Computed values

formula	symmetry	case	functional	remark	result
rhombohedral BaC$_{2}$O$_{6}$Zn	R$\bar{3}$m	-	PBEsol	-	lowest optical phonon at the zone centre (negative if imaginary) -109.6 cm⁻¹; mean electronic relative permittivity 3.138; long-wavelength refractive index (mean over directions) 1.772; birefringence (extraordinary less ordinary index) -0.233
cubic NbW$_{3}$	Fm$\bar{3}$m	-	SevenNet-l3i5 (machine-learned potential)	-	lowest optical phonon at the zone centre (negative if imaginary) 138.1 cm⁻¹
tetragonal CNNi$_{2}$	P4/mmm	using the V$_{2}$CN cell parameters	r²SCAN	doubtful	lowest optical phonon at the zone centre (negative if imaginary) -300.8 cm⁻¹
SeTe$_{3}$W$_{2}$	-	freestanding sheet, uniaxial strain ε$_{yy}$ = +3%, y in-plane and ⊥ shortest lattice vector	rev-vdW-DF2	-	lowest optical phonon at the zone centre (negative if imaginary) 69.31 cm⁻¹
AlB2-type B$_{2}$Ta	-	-	PBE	-	lowest optical phonon at the zone centre (negative if imaginary) 403.8 cm⁻¹
rhombohedral AgAu$_{3}$Se$_{2}$	R$\bar{3}$m	-	PBE	-	lowest optical phonon at the zone centre (negative if imaginary) 42.14 cm⁻¹
ScInN2	R-3m	+2% biaxial strain in the (0001) plane, other dimensions held	PBEsol	-	lowest optical phonon at the zone centre (negative if imaginary) 119.3 cm⁻¹
hexagonal AlGaInN$_{3}$	P6$_{3}$mc	-	PBEsol	-	lowest optical phonon at the zone centre (negative if imaginary) 54.64 cm⁻¹
Sr2SBr2	Ibam	-	MACE-MPA-0 (machine-learned potential)	-	lowest optical phonon at the zone centre (negative if imaginary) -29.13 cm⁻¹
hexagonal delafossite CuO$_{2}$Sc	-	under biaxial strain of +2.4% in the (10$\bar{1}$0) plane	PET-OMat-S+D3(BJ) (machine-learned potential)	-	lowest optical phonon at the zone centre (negative if imaginary) 47.79 cm⁻¹
hexagonal Hg$_{2}$STe	P6$_{3}$mc	-	r²SCAN	-	lowest optical phonon at the zone centre (negative if imaginary) 12.92 cm⁻¹
PtPd2NiSi4	P4mm	-	MACE-MPA-0 (machine-learned potential)	-	lowest optical phonon at the zone centre (negative if imaginary) 70.54 cm⁻¹
hexagonal CdHfRb$_{2}$Te$_{4}$	P$\bar{6}$m2	-	PET-OMat-S (machine-learned potential)	-	lowest optical phonon at the zone centre (negative if imaginary) 20.42 cm⁻¹
AlBNAs	P-6m2	-	PBE+D3	-	lowest optical phonon at the zone centre (negative if imaginary) -115.2 cm⁻¹
Ba2TiRuO6	P4/mmm	-	PBEsol	-	lowest optical phonon at the zone centre (negative if imaginary) 75.42 cm⁻¹
AlSb	Cmcm	-3% uniaxial strain along [010]	PET-OMat-S (machine-learned potential)	-	lowest optical phonon at the zone centre (negative if imaginary) 47.41 cm⁻¹
rhombohedral CaF$_{4}$Sr	R$\bar{3}$m	-	PET-MAD-S 1.6 (machine-learned potential)	-	lowest optical phonon at the zone centre (negative if imaginary) 109.2 cm⁻¹
GeTe	-	freestanding sheet	MACE-MPA-0 (machine-learned potential)	doubtful: it relaxed to a cell whose proportions differ from the given one's by over 8%	lowest optical phonon at the zone centre (negative if imaginary) 53.99 cm⁻¹
tetragonal Al$_{2}$CoCu	P4/mmm	uniaxially strained by +0.8% along [110]	MACE-MPA-0 (machine-learned potential)	-	lowest optical phonon at the zone centre (negative if imaginary) 129.0 cm⁻¹
rhombohedral AsBiMn$_{2}$O$_{6}$	R3	-	CHGNet 0.3.0 (machine-learned potential)	-	lowest optical phonon at the zone centre (negative if imaginary) -298.7 cm⁻¹
orthorhombic MoW	Cmmm	under biaxial strain of -1% in the (100) plane	PBEsol	-	lowest optical phonon at the zone centre (negative if imaginary) 145.9 cm⁻¹
hexagonal CoCu$_{3}$	P6$_{3}$/mmc	-	EAM (force field)	-	lowest optical phonon at the zone centre (negative if imaginary) 106.4 cm⁻¹
tetragonal Cd$_{2}$HgTe$_{3}$	I$\bar{4}$m2	under biaxial strain of -0.8% in the (001) plane	PBEsol	-	lowest optical phonon at the zone centre (negative if imaginary) 25.09 cm⁻¹
orthorhombic GeO$_{4}$Sn	Cmmm	uniaxially strained by +4.5% along [100], zero transverse strain	rigid-ion Morse (force field)	-	lowest optical phonon at the zone centre (negative if imaginary) 169.2 cm⁻¹
Ta3Se4	C2/m	-	PET-OMat-S (machine-learned potential)	-	lowest optical phonon at the zone centre (negative if imaginary) 87.09 cm⁻¹
cubic CdCu	Pm$\bar{3}$m	under biaxial strain of +1.5% in the (001) plane	r²SCAN	-	lowest optical phonon at the zone centre (negative if imaginary) 156.6 cm⁻¹
orthorhombic CSi	Amm2	+3% (001) biaxial strain, out-of-plane dimension fixed	PBEsol	-	lowest optical phonon at the zone centre (negative if imaginary) 191.5 cm⁻¹
tetragonal Al$_{2}$AsP	P$\bar{4}$m2	-	SCAN	-	lowest optical phonon at the zone centre (negative if imaginary) 125.1 cm⁻¹
monoclinic PdS$_{4}$Zr	P2/m	under biaxial strain of +1.2% in the (100) plane	rVV10	-	lowest optical phonon at the zone centre (negative if imaginary) -76.38 cm⁻¹
KMgSb	P4/nmm	-1.5% biaxial strain in the (001) plane	LDA	-	lowest optical phonon at the zone centre (negative if imaginary) 77.32 cm⁻¹; mean electronic relative permittivity 7.784; long-wavelength refractive index (mean over directions) 2.790
monoclinic CuF$_{4}$In	C2/m	under biaxial strain of -0.8% in the (001) plane	PBE+D3(BJ)	doubtful	lowest optical phonon at the zone centre (negative if imaginary) -45.48 cm⁻¹
L21 Co$_{2}$SnTi	-	-	LDA	-	lowest optical phonon at the zone centre (negative if imaginary) 174.6 cm⁻¹